{"compound": "B2Al2P3Sb", "space_group": "Cm", "method": "HSE06", "mean distance from the B site to its 4 nearest neighbours [Å]": 2.124}
{"compound": "B7AlAs2Sb6", "space_group": "Pm", "method": "r²SCAN", "mean distance from the B site to its 4 nearest neighbours [Å]": 2.261}